DFT results

La2PdPtO6 [C2/m]
functional: r2SCAN
first-order pressure coefficient of the electronic gap: 8.1 meV/GPa
calculated ∂Eg/∂(ln V): -1.21 eV
calculated logarithmic volume derivative of the minimum direct bandgap: -1.21 eV
inverse volume compressibility: 149 GPa

BiMgO3 [R3]
functional: r2SCAN
first-order pressure coefficient of the electronic gap: 11.6 meV/GPa
calculated ∂Eg/∂(ln V): -1.41 eV
calculated logarithmic volume derivative of the minimum direct bandgap: -3.43 eV
inverse volume compressibility: 122 GPa

perovskite EuFeO3
functional: r²SCAN+U
first-order pressure coefficient of the electronic gap: -4.2 meV/GPa
calculated ∂Eg/∂(ln V): 0.78 eV
calculated logarithmic volume derivative of the minimum direct bandgap: 0.80 eV
relative change in magnetic moment per unit volumetric strain, (dM/M)/(dV/V): 0.11
inverse volume compressibility: 183 GPa

Gd2OSeF2 [P63/m]
functional: r2SCAN
first-order pressure coefficient of the electronic gap: 37.3 meV/GPa
calculated ∂Eg/∂(ln V): -3.46 eV
calculated logarithmic volume derivative of the minimum direct bandgap: -3.46 eV
relative change in magnetic moment per unit volumetric strain, (dM/M)/(dV/V): 0.01
inverse volume compressibility: 92.6 GPa

Ca2MgMoN4 [Pmn21]
functional: r2SCAN
first-order pressure coefficient of the electronic gap: 16.3 meV/GPa
calculated ∂Eg/∂(ln V): -1.54 eV
calculated logarithmic volume derivative of the minimum direct bandgap: -1.51 eV
inverse volume compressibility: 94.4 GPa

C8H8N18O8 [P-1]
functional: r²SCAN+rVV10
first-order pressure coefficient of the electronic gap: -60.0 meV/GPa
calculated ∂Eg/∂(ln V): 1.05 eV
calculated logarithmic volume derivative of the minimum direct bandgap: 0.90 eV
inverse volume compressibility: 17.5 GPa

La2S3 [Ia-3]
functional: r²SCAN+rVV10
first-order pressure coefficient of the electronic gap: -25.4 meV/GPa
calculated ∂Eg/∂(ln V): 1.54 eV
calculated logarithmic volume derivative of the minimum direct bandgap: 1.27 eV
inverse volume compressibility: 60.8 GPa

Ba2TiO4 [P21/c]
functional: r2SCAN
first-order pressure coefficient of the electronic gap: 31.2 meV/GPa
calculated ∂Eg/∂(ln V): -2.16 eV
calculated logarithmic volume derivative of the minimum direct bandgap: -2.98 eV
inverse volume compressibility: 69.3 GPa

NdP5O14 [P21/c]
functional: r2SCAN
remark: 4f levels left out
first-order pressure coefficient of the electronic gap: 58.9 meV/GPa
calculated ∂Eg/∂(ln V): -3.22 eV
calculated logarithmic volume derivative of the minimum direct bandgap: -3.22 eV
inverse volume compressibility: 54.7 GPa

ordered Sr0.5Ca0.5O [I41/amd]
functional: r2SCAN
first-order pressure coefficient of the electronic gap: -4.2 meV/GPa
calculated ∂Eg/∂(ln V): 0.43 eV
calculated logarithmic volume derivative of the minimum direct bandgap: 0.43 eV
inverse volume compressibility: 104 GPa

CuCoGaF6 [P-31c]
functional: r²SCAN+U
first-order pressure coefficient of the electronic gap: -26.8 meV/GPa
calculated ∂Eg/∂(ln V): 1.63 eV
calculated logarithmic volume derivative of the minimum direct bandgap: 1.63 eV
relative change in magnetic moment per unit volumetric strain, (dM/M)/(dV/V): 0.02
inverse volume compressibility: 61.0 GPa

Ba2LaWO6 [C2/m]
functional: r²SCAN+U
first-order pressure coefficient of the electronic gap: -9.5 meV/GPa
calculated ∂Eg/∂(ln V): 1.23 eV
calculated logarithmic volume derivative of the minimum direct bandgap: 0.89 eV
relative change in magnetic moment per unit volumetric strain, (dM/M)/(dV/V): 0.25
inverse volume compressibility: 130 GPa